First-principles data

compound & space group & system & theory & remark & result \\
\hline
ordered AlSb0.75As0.25 & No. 215 & Se at the As position, ordered phase of the alloy & r²SCAN+rVV10 with HSE06 band edges + a hydrogenic model with r²SCAN's band mass & spin-orbit coupling matters here, and is left out; this method missed its lab check & transition level ε(0/+1) measured from the VBM 1.40 eV; donor ionization energy (0/+1) 0.02 eV \\
A-lanthana & - & Sb at the La position, total magnetic moment 1 μB for q = +1 and 0 μB for q = 0 & DFT-HSE06 & one charge is never the lowest (negative U) & transition level ε(0/+1) measured from the VBM 1.80 eV; donor ionization energy (0/+1) 3.44 eV \\
an extra Sb atom in hydrogenated amorphous silicon, with 10% H & - & mean over cells' lowest sites & HSE06 on r²SCAN geometries & not checked against measurements; a learned potential made the glass; a charge between them is left out, as it didn't stay on the guest & transition level ε(-1/+1) measured from the VBM 0.83 eV \\
monoclinic HfO2 & P21/c & N on O's site next to a vacancy of O, on the O site with 4 Hf neighbours at a mean 2.20 Å and the O site with 3 Hf neighbours at a mean 2.08 Å, net spin 0 μB at charge +1 and 1 μB at charge 0 & DFT-r2SCAN & this method missed its lab check & transition level ε(0/+1) measured from the VBM 3.25 eV; donor ionization energy (0/+1) 1.33 eV \\